## tetragonal Cu2 Hf1 Mn1 S4 (space group I-42m)
PBE results
remark: not the ground state; doubtful
hole eff. mass (directional harmonic avg.): 0.807 m_0

## trigonal Co2 Rh1 Ru1 (space group P3m1), under biaxial strain of +1.5% in the (0001) plane, other dimensions fixed
PBEsol results
average nearest-neighbor distance: 2.500 angstrom
shortest Co nearest-neighbour distance: 2.440 angstrom
distance from Co to its farthest first-shell neighbor: 2.657 angstrom

## trigonal Ga3 In1 S1 Se3 (space group P3m1), under biaxial strain of +2.25% in the (0001) plane, other dimensions fixed
PBE+D3(BJ) results
hole eff. mass (directional harmonic avg.): 0.206 m_0
strain-induced change in total energy: 7.836 meV per atom
half-trace of the in-plane stress tensor (compression negative): 2.256 GPa

## monoclinic ordered W₀.₅Mo₀.₅N (space group Cm)
PBE results
lattice parameter along the a axis: 9.969 angstrom
b: 5.740 angstrom
lattice constant c: 5.704 angstrom
crystallographic density Dx: 12.53 g/cm³
average nearest-neighbor distance: 2.162 angstrom
angle between the a and c axes of the conventional cell: 90.06 degrees

## InAlO3 (space group R32)
HSE06@PBE results
calculated direct band gap: 4.528 eV

## rhombohedral Al1 Bi2 Fe1 O6 (space group R3), under 20 GPa pressure
CHGNet 0.3.0 (machine-learned potential) results
atomic volume: 10.7 Å³ per atom

## AuAg2Bi (space group P-6m2)
PBE results
density of states within about 0.2 eV of the Fermi energy: 0.339 states/eV per atom

## KBiZr2O6 (space group Pmm2), +1.2% uniaxial strain along [010]
PBE results
lattice parameter along the a axis: 4.133 angstrom
b: 8.516 angstrom
lattice constant c: 4.231 angstrom
crystallographic density Dx: 5.871 g/cm³
average nearest-neighbor distance: 2.162 angstrom
shortest Zr nearest-neighbour distance: 1.987 angstrom

## chalcopyrite CdSnSb₂
r2SCAN results
K0: 43 GPa

## trigonal As1 P1 Sn1 Zn1 (space group P3m1)
rSCAN results
remark: doubtful: the gap is so narrow that the bands may be inverted
hole eff. mass (directional harmonic avg.): 0.138 m_0

## orthorhombic Al1 Cu1 Ti2 (space group Pmmm)
PBE results
density of states within about 0.2 eV of the Fermi energy: 1.014 states/eV per atom
polycrystalline shear modulus in the Voigt-Reuss-Hill approximation: 53.27 GPa
E_Hill: 138.8 GPa
ħω_p (directional average): 4.532 eV
orientationally averaged ρλ figure of merit: 9.076 10⁻¹⁶ Ω m²
Poisson's ratio from the Hill-averaged bulk and shear moduli: 0.303

## CoNiAl2 (space group P4/mmm), at 6 GPa
PBEsol results
atomic volume: 11.2 Å³ per atom

## Sn6Bi3I2Cl (space group C2/m), at 0.5 GPa
PBE results
atomic volume: 34.2 Å³ per atom

## ordered WSe₁.₅S₀.₅, two-dimensional crystal, -1% in-plane biaxial strain
PBE results
average nearest-neighbor distance: 2.475 angstrom
separation of the outermost nuclei along the surface normal: 3.466 angstrom
shortest W nearest-neighbour distance: 2.408 angstrom
distance from W to its farthest first-shell neighbor: 2.548 angstrom

## cubic Al1 Ni2 O4 (space group Fd-3m)
LDA results
density of states within about 0.4 eV of the Fermi energy: 0.571 states/eV per atom
spin polarisation in the vicinity of the Fermi level: 62.49 %
largest single-site spin moment (m_max): 1.134 μ_B

## rhombohedral ordered Ga₀.₈Al₀.₂N (space group R3m), shear strain of +2.25% between the [1-100] and [0001] directions
PBEsol results
hole eff. mass (directional harmonic avg.): 0.449 m_0
strain-induced change in total energy: 1.633 meV per atom
σ_shear: 2.067 GPa